Simulation summary

1. ordered AlAs0.5Sb0.5 (Pmm2): r²SCAN electron effective mass m* 0.24 m0
2. Cu2InGaO4 (P-3m1): LDA+U electron effective mass m* 0.38 m0
3. MgSnZn2O4 (P-42m), -1.6% uniaxial strain along [001]: PBEsol electron effective mass m* 0.40 m0
4. La3YO6 (Pm), -1.5% biaxial strain parallel to (001), zero out-of-plane strain: r²SCAN electron effective mass m* 1.26 m0